Within BEEF-vdW, a neutral Ag interstitial in Mg3Y3AuAgCu in P3 (27-atom cell, from the pure elements) (remark: doubtful: it includes the strain energy of another functional's geometry) is found to have an energy of formation of 1.5 eV.

Within optB88-vdW, a neutral Li interstitial in TeI4 in P-1 (30-atom cell, I-rich) (remark: doubtful: it includes the strain energy of another functional's geometry) is found to have an energy of formation of -2.1 eV.

The point defect V_Co⁰ in CoNiRu2 in P-6m2, hexagonal (36-atom cell, from the pure elements) was studied in r²SCAN (remark: doubtful), where its energy of formation equals 2.1 eV.

Within HSE06, a neutral Ag-on-Nb antisite in a sheet of TaNbAgS4 (28-atom cell, from the pure elements) (remark: doubtful: it includes the strain energy of another functional's geometry) is found to have an energy of formation of 5.0 eV.

Within PBEsol, a neutral Li interstitial in MgSn2HgTe4 in P2/m (32-atom cell, from the pure elements) is found to have an energy of formation of -0.7 eV.

Within PET-MAD-S 1.6 (machine-learned potential), a neutral Ge vacancy (site 6 of 9) in Ge9Si7 in R3m (48-atom cell, Ge-rich) is found to have an energy of formation of 2.6 eV.

The point defect Zn_Mg⁰ (12-fold site) in Mg8SrZn4 in C2/m, monoclinic (26-atom cell, from the pure elements) was studied in PBEsol, where its energy of formation equals -0.1 eV.

A neutral Br vacancy in MoOBr4 in I4 (30-atom cell, from the pure elements) was studied in rVV10, where its energy of formation equals 1.4 eV.